{"compound": "BaSrWMoO8", "space_group": "No. 82", "method": "mBJ", "theoretical band gap [eV]": 4.9}